{"compound": "adlayer of dmap on Ni(111)", "system": "1.32 nm² cell, dmap: 1-dimethylamino-2-propoxide", "method": "RPBE//rev-vdW-DF2", "remark": "not checked against measurements; a forced packing, past saturation", "adlayer energy of formation normalised per adsorbate, 4.5 adsorbates per nm², reference gases CH4, H2O, NH3 and H2 [eV]": 7.39}
{"compound": "bixbyite In2O3", "space_group": "Ia-3", "system": "Ga on In's site, S6-symmetric In site, charge +2, no free-carrier scattering", "method": "r2SCAN + T-matrix and Boltzmann transport", "remark": "this method missed its lab check on dopants that give free carriers; the defect's scattering is probably a little low; rough, as it's largely extrapolated to long waves; rough, as an atom is too loosely held to be harmonic", "lattice thermal conductivity κL (300 K, 1e21 defects/cm³) [W m⁻¹ K⁻¹]": 4.59}
{"compound": "CCCCC adsorbed on Al/Rh-terminated RhAl(110)", "method": "optB88-vdW//rev-vdW-DF2", "remark": "the same calculation in rev-vdW-DF2 missed its lab check", "ΔE_form (ref. CH4(g) and H2(g)) [eV]": 9.83}
{"compound": "the reaction RuO(MeCp)* → Ru(MeCp)* + O* on Ru(0001)", "method": "RPBE//rev-vdW-DF2", "remark": "this method puts whole depositions too far uphill", "ΔrE for separately adsorbed species [eV]": -0.62}
{"compound": "α-Al2O3", "space_group": "R-3c", "system": "F on O's site next to a vacancy of O, charge +1, atom: O with 4 Al at 1.88 to 1.96 Å, 2.6 Å from the defect", "method": "HSE06 ΔSCF on r2SCAN geometries", "remark": "such values missed their lab check", "O 1s binding energy shift with respect to the pristine bulk [eV]": 0.50}
{"compound": "gas-phase reaction Hf(CF3)(OMe)3 → Hf(CF3)(OMe)2 + OMe", "method": "a collision-limit estimate on PBE0-D3(BJ)", "remark": "not checked against measurements; a species has a lower, rearranged form", "upper limit of log10 k∞ (k∞ in s⁻¹) at 200 °C": -34.8, "upper limit of log10 k∞ (k∞ in s⁻¹) at 300 °C": -25.1, "upper limit of log10 k∞ (k∞ in s⁻¹) at 400 °C": -18.4}
{"compound": "amorphous HfO2 surface bearing 6.7 OH groups per nm²", "system": "pentanenitrile adsorbed, 1.19 nm² surface unit cell", "method": "optB88-vdW//r2SCAN+rVV10", "remark": "not checked against measurements; one patch of a glass that a learned potential made", "molecular ΔE_ads (negative for binding) [eV]": -1.19}
{"compound": "β-Si3N4", "system": "O-Mg pair (O_N–Mg_Si), charge 0, spin 1/2, on the N site with 3 Si at a mean 1.74 Å, about C1 symmetry, nucleus: Mg with 3 N at 1.91 to 2.00 Å and 1 O at 1.96 Å, part of the defect, 2.0 Å from the atom with the most spin", "method": "DD-PBE0 on HSE06 geometries", "spin-up minus spin-down electron count in the atom's Voronoi cell [electrons]": -0.001}
{"compound": "cleavage of hydrogen from surface-bound HCN, with CN and H both staying adsorbed, on Mo3Si(110) terminated by silicon", "method": "rev-vdW-DF2", "remark": "this method missed its lab check", "activation energy from the adsorbed reactant [eV]": 0.99, "ETS relative to the gas-phase reactant [eV]": -0.55}
{"compound": "hydroxylated wurtzite ZnO(0001), with 5.6 bridging OH per nm²", "system": "surface Zn atom (bonded to 3 O, and to Cl of the adsorbate; 1.3 Å below the adsorbate-free surface's top heavy atom; one of 2 alike) beside the adsorbed product of the step O-H* + HfCl4 → O-HfCl3* + HCl, coverage 0.92 per nm²", "method": "r2SCAN+rVV10", "remark": "the slab has an unscreened polarization field; the product may have lower forms", "length of the Zn–O bond [Å]": 1.95, "zinc–chlorine bond distance to the adsorbate [Å]": 2.36}
{"compound": "Ti(HCl)(NH2) adsorbed on the N/Ti-terminated TiN(100) surface", "method": "optB88-vdW//rev-vdW-DF2", "remark": "the same calculation in rev-vdW-DF2 missed its lab check; some starts fell apart, so it may be short-lived", "formation energy w.r.t. Ti(s) + HCl(g) + NH3(g) + H2(g) [eV]": -0.39}
{"compound": "dried non-crystalline SiO2 with strained, surface-exposed Si and free OH at an areal density of 1.4 nm⁻²", "system": "C atom (bonded to H, N and C; one of 2 alike) of intact adsorbed pyridine, surface coverage 0.69 nm⁻²", "method": "PBEsol ΔSCF on r2SCAN+rVV10 geometries", "remark": "not checked against measurements; one small patch, and a learned potential made the glass; the surface is metastable, as it has a lower form; less sure, as electrons probably drifted into a level that the hole pulls down", "core-level C 1s binding-energy shift (relative to C bonded to H, N and C in gaseous pyridine) [eV]": 1.26}
{"compound": "TiO2 in the rutile structure with Sn occupying 1 of the Ti sites in 8 formula units", "system": "fully strained epitaxial (101) film on MoO2, P1 phase, ideal rutile axes", "method": "DFT-PBEsol", "remark": "not checked against measurements; for one orientation of the dopants; the cell is polar, so this may be a frozen ferroelectric's response; undoped rutile TiO2 comes out much too soft; includes local shifts around the defects", "ionic polarisation using formal charges [μC/cm2]": 6.6}
{"compound": "4H-SiC (P63mc) with As on 6.25% of the Si sites (3.0×10²¹ cm⁻³)", "system": "periodic array of neutral dopants, site beside 4 C (quasi-cubic), at the undoped r2SCAN lattice, site symmetry 3m, no spin-orbit coupling", "method": "TASK on r2SCAN geometries", "remark": "not checked against measurements; another form is close in energy, and other methods may prefer it; the band is ill-defined at some k-points", "carrier group velocity at the Fermi surface divided by that of the pristine host band, corrected for the array's zone folding": 0.99, "unfolded spectral weight at the Fermi wave vector kF [%]": 82, "fraction of the band's weight on arsenic at the Fermi surface [%]": 19, "percentage contribution of the replaced atom to the undoped band at the Fermi level [%]": 4.1}
{"compound": "zinc-blende InP", "space_group": "F-43m", "system": "As on In's site, neutral, 1e20 defects/cm³", "method": "PBEsol (partly with r2SCAN force constants) + T-matrix and Boltzmann transport", "remark": "the same calculation in r2SCAN missed its lab check; from a small supercell, whose images affect the defect strongly", "average phonon-defect relaxation rate 1/τ at 0.5 THz, mass mismatch only [ns⁻¹]": 0.0072, "average phonon-defect relaxation rate 1/τ at 1 THz, mass mismatch only [ns⁻¹]": 0.16, "average phonon-defect relaxation rate 1/τ at 1.5 THz, mass mismatch only [ns⁻¹]": 1.7, "average phonon-defect relaxation rate 1/τ at 2 THz, mass mismatch only [ns⁻¹]": 13, "average phonon-defect relaxation rate 1/τ at 3 THz, mass mismatch only [ns⁻¹]": 11}
{"compound": "freestanding (001)-oriented ZrO2 thin film 2 cation layers thick, cut from the ferroelectric orthorhombic Pca2_1 phase", "system": "pristine surfaces, polar along [001], lateral lattice parameters relaxed, initial cell areas, faces identified by the initial polarization", "method": "r2SCAN+rVV10", "remark": "not checked against measurements; the film left that phase as it relaxed, and what it became depends on the search", "mean cation–anion bond length in cation layer 1 (numbered from the positively polarized face) [Å]": 2.057, "mean cation–anion bond length in cation layer 2 (numbered from the positively polarized face) [Å]": 2.057}
{"compound": "the gas-phase oxidative addition Pt(CH2CHCH2)2 + NH3 → PtH(CH2CHCH2)2(NH2)", "method": "ωB97X-D3(BJ)", "q_Hirshfeld(Pt) in the product [e]": 0.47}
{"compound": "orthorhombic molybdenum nickel boride Mo3NiB3", "space_group": "#63", "system": "r2SCAN-relaxed structure, a < b < c", "method": "HSE06 + Boltzmann transport with a constant mean free path", "remark": "the same calculation in r2SCAN missed its lab check", "apparent carrier concentration from the magnitude of the mean Hall coefficient at 295 K [×10²² cm⁻³]": 2.36, "Hall mobility μH at 295 K per nanometer of mean free path [cm² V⁻¹ s⁻¹]": 1.78}
{"compound": "decomposition of surface-bound CCO to surface-bound C2 and oxygen adatom on Pt(111)", "method": "rev-vdW-DF2", "remark": "not checked against measurements", "ΔrE for separately adsorbed species [eV]": 2.33}
{"compound": "aqueous cleavage of the Si-O bond of Si(OH)2-O in the ring Si(OH)2O(SiH2O)2 (a cluster model of strained SiO2) by water", "system": "associative pathway in pure water, 3 extra explicit H2O", "method": "ωB97M-V/C-PCM//B3LYP-D4", "remark": "this method missed its lab check; the change with temperature is unreliable", "log10 of the pseudo-first-order Eyring rate constant per bond in s⁻¹ at 80 °C in pure water": -1.8, "log10 of the pseudo-first-order Eyring rate constant per bond in s⁻¹ at 160 °C in pure water": -0.9}
{"compound": "TiO2 anatase", "system": "(001) film clamped to the lattice of CaRuO3, space group I41/amd, the ideal anatase cell's axes a ≤ b, single domain at 0 K and fixed strain", "method": "DFT (LDA)", "remark": "the same calculation in r2SCAN+rVV10 missed its lab check", "effective out-of-plane k value over ±1 MV/cm": 27.1, "P_ind normal to the film (E = 1 MV/cm) [μC/cm2]": 2.31, "capacitive energy density at 1 MV/cm (E ⊥ film plane) [J/cm³]": 1.15}
{"compound": "an isolated pair of neutral Mo and Ru atoms", "system": "lowest electronic state found, classical scattering by the repulsive part of the potential, by centre-of-mass energy", "method": "scalar-relativistic MP2", "remark": "not checked against measurements; less sure, as one determinant describes the pair poorly; far from CCSD(T), as second order isn't enough", "momentum-transfer cross section at 100 eV [Å²]": 4.35, "momentum-transfer cross section at 300 eV [Å²]": 2.97, "momentum-transfer cross section at 1000 eV [Å²]": 1.76, "momentum-transfer cross section at 3000 eV [Å²]": 0.943}
{"compound": "GeH4 adsorbed on the bare (111) facet of Rh", "system": "coverage 1.01 per nm², reacted: split into GeH (on Rh) and 3 × H (on Rh), 3 Ge-H bonds opened", "method": "RPBE", "remark": "the same calculation in r2SCAN+rVV10 missed its lab check", "reactive chemisorption energy, gas-phase reference (negative = exothermic) [eV]": -2.81}
{"compound": "a free-standing (101) film of 5 cation layers cut from tetragonal (P42/nmc) Hf0.5Zr0.5O2", "system": "indexed on a 3.6 × 3.6 × 5.2 Å cell, Hf and Zr in alternate planes, with 4 × (O replaced by NH) on each face per 45 Å² cell", "method": "r2SCAN+rVV10", "remark": "not checked against measurements; sensitive to the arrangement of H", "interplanar spacing of cation planes 1 and 2, indexed from the surface with the higher vacuum energy level [Å]": 2.910, "interplanar spacing of cation planes 2 and 3, indexed from the surface with the higher vacuum energy level [Å]": 2.943, "interplanar spacing of cation planes 3 and 4, indexed from the surface with the higher vacuum energy level [Å]": 2.979, "interplanar spacing of cation planes 4 and 5, indexed from the surface with the higher vacuum energy level [Å]": 2.882}